First-principles data

Pb2MnPuO6 [C2/m] / r2SCAN+U shifted to the HSE06 gap / n∞ 2.38 / high-frequency dielectric constant ε∞ 5.65 / refractive index at 589 nm 2.49 / long-wavelength refractive-index anisotropy 0.227 / birefringence Δn at 589 nm 0.258 / Abbe no. 13
C2H8ClN5O [P-1] / r2SCAN+rVV10 shifted to the HSE06 gap / n∞ 1.66 / high-frequency dielectric constant ε∞ 2.76 / refractive index at 589 nm 1.68 / long-wavelength refractive-index anisotropy 0.211 / birefringence Δn at 589 nm 0.225 / Abbe no. 45
Y2ScAlO6 [P21/c] / r2SCAN shifted to the HSE06 gap / n∞ 1.95 / high-frequency dielectric constant ε∞ 3.82 / refractive index at 589 nm 1.98 / long-wavelength refractive-index anisotropy 0.036 / birefringence Δn at 589 nm 0.038 / Abbe no. 50
KTl3U2Te6 [C2/m] / r2SCAN+rVV10 shifted to the HSE06 gap / n∞ 3.06 / high-frequency dielectric constant ε∞ 9.34 / refractive index at 589 nm 2.98 / long-wavelength refractive-index anisotropy 0.405 / birefringence Δn at 589 nm 1.456 / direct absorption edge (α = 1 μm⁻¹) 1.24 eV
Na3NpO4(O2) [P21/c] / r2SCAN shifted to the HSE06 gap / n∞ 1.88 / high-frequency dielectric constant ε∞ 3.53 / refractive index at 589 nm 1.96 / long-wavelength refractive-index anisotropy 0.063 / birefringence Δn at 589 nm 0.077 / direct absorption edge (α = 1 μm⁻¹) 2.66 eV
C18H30Ni2O24Zn [C2] / r2SCAN+U+rVV10 shifted to the HSE06 gap / n∞ 1.69 / high-frequency dielectric constant ε∞ 2.85 / refractive index at 589 nm 1.72 / long-wavelength refractive-index anisotropy 0.273 / birefringence Δn at 589 nm 0.305 / Abbe no. 28
gallium(I) chloride [C2/m] / r2SCAN+rVV10 shifted to the HSE06 gap / n∞ 2.57 / high-frequency dielectric constant ε∞ 6.63 / refractive index at 589 nm 2.26 / long-wavelength refractive-index anisotropy 1.436 / birefringence Δn at 589 nm 0.944 / direct absorption edge (α = 1 μm⁻¹) 1.33 eV
gadolinium orthovanadate [P4/nbm] / r2SCAN shifted to the HSE06 gap / n∞ 2.22 / high-frequency dielectric constant ε∞ 4.91 / refractive index at 589 nm 2.29 / long-wavelength refractive-index anisotropy 0.140 / birefringence Δn at 589 nm 0.156 / Abbe no. 23
C7H8BNO2 [P212121] / r2SCAN+rVV10 shifted to the HSE06 gap / n∞ 1.69 / high-frequency dielectric constant ε∞ 2.87 / refractive index at 589 nm 1.72 / long-wavelength refractive-index anisotropy 0.111 / birefringence Δn at 589 nm 0.123 / Abbe no. 33
KNaPtF6 [P312] / r2SCAN shifted to the HSE06 gap / n∞ 1.48 / high-frequency dielectric constant ε∞ 2.19 / refractive index at 589 nm 1.49 / long-wavelength refractive-index anisotropy 0.015 / birefringence Δn at 589 nm 0.016 / Abbe no. 52
CdBeTe2 [P-4m2] / r2SCAN+rVV10 shifted to the HSE06 gap / n∞ 2.67 / high-frequency dielectric constant ε∞ 7.15 / refractive index at 589 nm 2.91 / long-wavelength refractive-index anisotropy 0.070 / birefringence Δn at 589 nm 0.063 / direct absorption edge (α = 1 μm⁻¹) 2.55 eV
KEuCu2F8 [I422] / r2SCAN shifted to the HSE06 gap / n∞ 1.54 / high-frequency dielectric constant ε∞ 2.36 / refractive index at 589 nm 1.56 / long-wavelength refractive-index anisotropy 0.037 / birefringence Δn at 589 nm 0.045 / Abbe no. 27
Tl2AcBiS4 [P2/m] / r2SCAN shifted to the HSE06 gap+SOC / n∞ 3.14 / high-frequency dielectric constant ε∞ 9.84 / refractive index at 589 nm 3.82 / long-wavelength refractive-index anisotropy 0.079 / birefringence Δn at 589 nm 0.150 / direct absorption edge (α = 1 μm⁻¹) 1.21 eV
VS3 [P21/m] / r2SCAN+rVV10 shifted to the HSE06 gap / n∞ 3.05 / high-frequency dielectric constant ε∞ 9.30 / refractive index at 589 nm 3.62 / long-wavelength refractive-index anisotropy 0.381 / birefringence Δn at 589 nm 0.672 / direct absorption edge (α = 1 μm⁻¹) 2.04 eV
Er7FeI12 [R-3] / r2SCAN+rVV10 shifted to the HSE06 gap / n∞ 2.74 / high-frequency dielectric constant ε∞ 7.51 / refractive index at 589 nm 2.81 / long-wavelength refractive-index anisotropy 0.232 / birefringence Δn at 589 nm 0.195 / direct absorption edge (α = 1 μm⁻¹) 0.59 eV
MnPtTiO6 [P-31c] / r2SCAN+U shifted to the HSE06 gap / n∞ 2.89 / high-frequency dielectric constant ε∞ 8.33 / refractive index at 589 nm 3.34 / long-wavelength refractive-index anisotropy 0.030 / birefringence Δn at 589 nm 0.078 / direct absorption edge (α = 1 μm⁻¹) 2.32 eV
CsGaSe3 [P21/c] / r2SCAN+rVV10 shifted to the HSE06 gap / n∞ 2.22 / high-frequency dielectric constant ε∞ 4.95 / refractive index at 589 nm 2.35 / long-wavelength refractive-index anisotropy 0.214 / birefringence Δn at 589 nm 0.254 / Abbe no. 12
TlInCr2O8 [C2/m] / r2SCAN shifted to the HSE06 gap / n∞ 2.07 / high-frequency dielectric constant ε∞ 4.29 / refractive index at 589 nm 2.17 / long-wavelength refractive-index anisotropy 0.088 / birefringence Δn at 589 nm 0.095 / Abbe no. 14
Cs4BrClF2 [P2/m] / r2SCAN+rVV10 shifted to the HSE06 gap / n∞ 1.61 / high-frequency dielectric constant ε∞ 2.58 / refractive index at 589 nm 1.62 / long-wavelength refractive-index anisotropy 0.020 / birefringence Δn at 589 nm 0.022 / Abbe no. 49
C13H16N4O4S [P-1] / r2SCAN+rVV10 shifted to the HSE06 gap / n∞ 1.79 / high-frequency dielectric constant ε∞ 3.20 / refractive index at 589 nm 1.85 / long-wavelength refractive-index anisotropy 0.257 / birefringence Δn at 589 nm 0.307 / direct absorption edge (α = 1 μm⁻¹) 2.75 eV
Rb2AgCdCl5 [Cmc21] / r2SCAN+rVV10 shifted to the HSE06 gap / n∞ 1.74 / high-frequency dielectric constant ε∞ 3.03 / refractive index at 589 nm 1.77 / long-wavelength refractive-index anisotropy 0.012 / birefringence Δn at 589 nm 0.014 / Abbe no. 37
RbYVBr6 [P-31c] / r2SCAN+U+rVV10 shifted to the HSE06 gap / n∞ 1.76 / high-frequency dielectric constant ε∞ 3.08 / refractive index at 589 nm 1.79 / long-wavelength refractive-index anisotropy 0.022 / birefringence Δn at 589 nm 0.026 / Abbe no. 31
K2UTiO6 [Fm-3m] / r2SCAN shifted to the HSE06 gap / n∞ 2.18 / high-frequency dielectric constant ε∞ 4.76 / refractive index at 589 nm 2.27 / Abbe no. 17 / direct absorption edge (α = 1 μm⁻¹) 4.04 eV / theoretical E_onset − Eg 0.50 eV
CaMg3O4 [Pmmm] / r2SCAN shifted to the HSE06 gap / n∞ 1.75 / high-frequency dielectric constant ε∞ 3.07 / refractive index at 589 nm 1.77 / long-wavelength refractive-index anisotropy 0.014 / birefringence Δn at 589 nm 0.014 / Abbe no. 54
monoclinic dibarium magnesium disilicate / r2SCAN shifted to the HSE06 gap / n∞ 1.68 / high-frequency dielectric constant ε∞ 2.82 / refractive index at 589 nm 1.69 / long-wavelength refractive-index anisotropy 0.020 / birefringence Δn at 589 nm 0.021 / Abbe no. 62
Gd5O4(SeO3)2Cl3 [C2/m] / r2SCAN shifted to the HSE06 gap / n∞ 1.90 / high-frequency dielectric constant ε∞ 3.62 / refractive index at 589 nm 1.93 / long-wavelength refractive-index anisotropy 0.097 / birefringence Δn at 589 nm 0.103 / Abbe no. 43
Nb2Rh2GaSb [I-42d] / r2SCAN shifted to the HSE06 gap / n∞ 4.43 / high-frequency dielectric constant ε∞ 19.6 / refractive index at 589 nm 6.18 / long-wavelength refractive-index anisotropy 0.000 / birefringence Δn at 589 nm 0.227 / direct absorption edge (α = 1 μm⁻¹) 1.25 eV
Hg3AsSe4I [P63mc] / r2SCAN+rVV10 shifted to the HSE06 gap / n∞ 2.85 / high-frequency dielectric constant ε∞ 8.12 / refractive index at 589 nm 3.49 / long-wavelength refractive-index anisotropy 0.302 / birefringence Δn at 589 nm 0.762 / direct absorption edge (α = 1 μm⁻¹) 2.09 eV
rubidium lead tribromide [Cmcm] / r2SCAN+rVV10 shifted to the HSE06 gap / n∞ 2.01 / high-frequency dielectric constant ε∞ 4.03 / refractive index at 589 nm 2.09 / long-wavelength refractive-index anisotropy 0.056 / birefringence Δn at 589 nm 0.081 / Abbe no. 16
Ac3Ga2RhO9 [P-3m1] / r2SCAN shifted to the HSE06 gap / n∞ 2.14 / high-frequency dielectric constant ε∞ 4.59 / refractive index at 589 nm 2.19 / long-wavelength refractive-index anisotropy 0.008 / birefringence Δn at 589 nm 0.011 / Abbe no. 34
Rb2ThI5Br [I4mm] / r2SCAN+rVV10 shifted to the HSE06 gap / n∞ 1.95 / high-frequency dielectric constant ε∞ 3.81 / refractive index at 589 nm 2.03 / long-wavelength refractive-index anisotropy 0.019 / birefringence Δn at 589 nm 0.024 / Abbe no. 16
Mg(H2PO4)2·4H2O [P-1] / r2SCAN+rVV10 shifted to the HSE06 gap / n∞ 1.51 / high-frequency dielectric constant ε∞ 2.28 / refractive index at 589 nm 1.52 / long-wavelength refractive-index anisotropy 0.032 / birefringence Δn at 589 nm 0.033 / Abbe no. 92